initially clean Pd(111) after adsorption of 22.9 F atoms per nm² (0.79 nm^2 surface supercell) was studied in r2SCAN+rVV10 (remark: a rebuilt layer, which a real surface needn't reach; from a provisional projection; r2SCAN+rVV10's magnetism here may be an artefact), where its initial-state average ICOHP of the back bonds to Pd left unbroken, for surface Pd that gains 1 added F neighbours equals -0.87 eV and its bond-averaged ICOHP for intact back bonds from surface Pd with 1 added F to neighboring Pd, after modification equals -0.87 eV.